pseudowollastonite (calcium metasilicate) (space group C2/c), point defect V_O, 8f site at (0.15, 0.15, 0.19), most favorable growth conditions for the defect; r2SCAN with HSE06 band edges (remark: further charges may be stable); defect formation energy of the +2 charge state for EF at the valence band edge: -4.10 eV
Mo10Ag6O33 (space group P-1), point defect Nb_Mo, Wyckoff position 2i (0.18, -0.0, 0.68), chemical potentials set by the decomposition products; r2SCAN with HSE06 band edges (remark: further charges may be stable); defect formation energy of the -1 charge state for EF at the valence band edge: 2.49 eV
chalcopyrite copper gallium diselenide, point defect Mn_Cu, in the growth limit that most favours this defect; r2SCAN with HSE06 band edges (remark: further charges may be stable); defect formation energy of the +1 charge state for EF at the valence band edge: -0.31 eV
n = 2 Ruddlesden–Popper Ti2Sr3O7, point defect V_Ti, in the growth limit that most favours this defect; r2SCAN with HSE06 band edges; defect formation energy of the +2 charge state for EF at the valence band edge: 3.71 eV; defect formation energy of the 0 charge state for EF at the valence band edge: 5.33 eV; defect formation energy of the -1 charge state for EF at the valence band edge: 6.59 eV; defect formation energy of the -2 charge state for EF at the valence band edge: 7.84 eV; defect formation energy of the -3 charge state for EF at the valence band edge: 9.11 eV; defect formation energy of the -4 charge state for EF at the valence band edge: 10.32 eV
c-hafnium(IV) nitride, point defect Sc_Hf, chemical potential limit: equilibrium with host decomposition phases; r2SCAN with HSE06 band edges; defect formation energy of the 0 charge state for EF at the valence band edge: 1.59 eV; defect formation energy of the -1 charge state for EF at the valence band edge: 1.60 eV
NiCa4O6 (space group R-3c), point defect V_O, chemical potential limit: equilibrium with host decomposition phases; r2SCAN with HSE06 band edges; defect formation energy of the 0 charge state for EF at the valence band edge: 1.89 eV
W2BaTeO9 (space group P21), point defect O_i, in the growth limit that most favours this defect; r2SCAN with HSE06 band edges (remark: further charges may be stable); defect formation energy of the +3 charge state for EF at the valence band edge: -1.17 eV
InMgAgF6 (space group P42nm), point defect In_Mg, in the growth limit that most favours this defect; r2SCAN with HSE06 band edges; defect formation energy of the +1 charge state for EF at the valence band edge: -0.93 eV
Sr2NF (space group Fd-3m), N on F's site, in the growth that favours it most; r2SCAN with HSE06 band edges (remark: further charges may be stable); defect formation energy of the -1 charge state for EF at the valence band edge: 2.46 eV; defect formation energy of the -2 charge state for EF at the valence band edge: 3.75 eV
beta-PbO (space group Pbcm), Co on Pb's site, in the growth that favours it most; r2SCAN+rVV10 with HSE06 band edges; defect formation energy of the +3 charge state for EF at the valence band edge: -0.61 eV
magnesite (MgCO3) (space group R-3c), interstitial Cu, in the growth that favours it most; r2SCAN with HSE06 band edges (remark: further charges may be stable); defect formation energy of the +2 charge state for EF at the valence band edge: -0.61 eV
Ta2O9Te2 (space group P21/c), point defect W_Ta, Wyckoff site 4e at 0.37, 0.0, 0.6, growth conditions giving the lowest defect formation energy; r2SCAN with HSE06 band edges (remark: further charges may be stable); defect formation energy of the +1 charge state for EF at the valence band edge: -2.57 eV; defect formation energy of the 0 charge state for EF at the valence band edge: 1.17 eV; defect formation energy of the -1 charge state for EF at the valence band edge: 4.83 eV; defect formation energy of the -2 charge state for EF at the valence band edge: 8.74 eV; defect formation energy of the -3 charge state for EF at the valence band edge: 13.00 eV
cubic tin dioxide (space group Pa-3), point defect Nb_Sn, in the growth limit that most favours this defect; r2SCAN with HSE06 band edges (remark: further charges may be stable); defect formation energy of the +1 charge state for EF at the valence band edge: -2.38 eV; defect formation energy of the 0 charge state for EF at the valence band edge: 0.18 eV
WLi4O5 (space group P-1), point defect Nb_W, in the growth limit that most favours this defect; r2SCAN with HSE06 band edges; defect formation energy of the 0 charge state for EF at the valence band edge: 1.23 eV; defect formation energy of the -1 charge state for EF at the valence band edge: 2.72 eV
hexagonal yttrium indium oxide (space group P63cm), point defect Mn_In, in the growth limit that most favours this defect; r2SCAN with HSE06 band edges (remark: further charges may be stable); defect formation energy of the +1 charge state for EF at the valence band edge: -1.27 eV; defect formation energy of the 0 charge state for EF at the valence band edge: 0.16 eV
alpha-germanium telluride (space group R3m), point defect Mn_i, in the growth limit that most favours this defect; r2SCAN+rVV10 with HSE06 band edges (remark: further charges may be stable); defect formation energy of the +2 charge state for EF at the valence band edge: 1.39 eV
L-antimony(III) oxyfluoride, point defect F_i, in the growth limit that most favours this defect; r2SCAN+rVV10 with HSE06 band edges; defect formation energy of the +1 charge state for EF at the valence band edge: -0.17 eV
TaLi5O5 (space group C2/m), point defect O_i, in the growth limit that most favours this defect; r2SCAN with HSE06 band edges; defect formation energy of the +2 charge state for EF at the valence band edge: 0.24 eV
cubic copper nitride, point defect Li_i, chemical potential limit: equilibrium with host decomposition phases; r2SCAN with HSE06 band edges (remark: Its formation energy is below zero at every Fermi level, so either the crystal takes up this defect in bulk, or a competing phase that would limit it isn't listed); defect formation energy of the +1 charge state for EF at the valence band edge: -1.13 eV; defect formation energy of the 0 charge state for EF at the valence band edge: -0.29 eV
GaMg2AgS4 (space group I-42m), point defect Mn_Mg, in the growth limit that most favours this defect; r2SCAN with HSE06 band edges; defect formation energy of the +1 charge state for EF at the valence band edge: -0.45 eV; defect formation energy of the 0 charge state for EF at the valence band edge: 0.02 eV
Ba6SrZrB6O18 (space group R-3), point defect La_Ba, in the growth limit that most favours this defect; r2SCAN with HSE06 band edges; defect formation energy of the +1 charge state for EF at the valence band edge: -3.24 eV; defect formation energy of the 0 charge state for EF at the valence band edge: 1.70 eV; defect formation energy of the -2 charge state for EF at the valence band edge: 13.01 eV; defect formation energy of the -3 charge state for EF at the valence band edge: 19.36 eV
ZnMg2O3 (space group P-3m1), point defect Zn_i, in the growth limit that most favours this defect; r2SCAN with HSE06 band edges (remark: further charges may be stable); defect formation energy of the +2 charge state for EF at the valence band edge: -1.33 eV
ZnInGaO4 (indium gallium zinc oxide) (space group R3m), point defect Li_Zn, in the growth limit that most favours this defect; r2SCAN with HSE06 band edges; defect formation energy of the +2 charge state for EF at the valence band edge: 0.88 eV
Sn2Na3ClF6 (space group R-3c), point defect Tb_Na, 12c site (0, 0, 0.18), most favorable growth conditions for this defect; r2SCAN with HSE06 band edges (remark: further charges may be stable); defect formation energy of the +1 charge state for EF at the valence band edge: -0.09 eV
Pb4Zr3TiO12 (PZT 75/25) (space group P1), point defect Nb_Zr, 1a site at x = 0.14, y = 0.69, z = 0.37, growth conditions giving the lowest defect formation energy; r2SCAN with HSE06 band edges; defect formation energy of the +1 charge state for EF at the valence band edge: -2.46 eV; defect formation energy of the -1 charge state for EF at the valence band edge: 4.55 eV
Mg2Na14Te9 (space group P-3), point defect Mg_i, in the growth limit that most favours this defect; r2SCAN+rVV10 with HSE06 band edges; defect formation energy of the +2 charge state for EF at the valence band edge: -3.28 eV
3R-silver aluminate, point defect Ti_Al, chemical potential limit: equilibrium with host decomposition phases; r2SCAN with HSE06 band edges (remark: further charges may be stable); defect formation energy of the +1 charge state for EF at the valence band edge: -0.51 eV; defect formation energy of the 0 charge state for EF at the valence band edge: 1.67 eV
ZnRhF5 (space group C2/c), interstitial Zn, in the growth that favours it most; r2SCAN with HSE06 band edges (remark: further charges may be stable); defect formation energy of the +1 charge state for EF at the valence band edge: 0.09 eV
Bi2CaO4 (space group C2/m), point defect Pb_Bi, in the growth limit that most favours this defect; r2SCAN with HSE06 band edges; defect formation energy of the +1 charge state for EF at the valence band edge: 0.11 eV
BiVO4 (bismuth vanadate) (space group Pbcn), point defect Bi_i, in the growth limit that most favours this defect; r2SCAN with HSE06 band edges; defect formation energy of the +1 charge state for EF at the valence band edge: 0.50 eV
Ba2TmNbO6 (space group Fm-3m), N on O's site, in the growth that favours it most; r2SCAN with HSE06 band edges (remark: further charges may be stable); defect formation energy of the +3 charge state for EF at the valence band edge: -2.16 eV; defect formation energy of the +2 charge state for EF at the valence band edge: -1.24 eV; defect formation energy of the +1 charge state for EF at the valence band edge: 0.46 eV
BaGe4O9 (barium tetragermanate) (space group P321), point defect Ba_i, in the growth limit that most favours this defect; r2SCAN with HSE06 band edges; defect formation energy of the +2 charge state for EF at the valence band edge: -4.00 eV; defect formation energy of the 0 charge state for EF at the valence band edge: 4.40 eV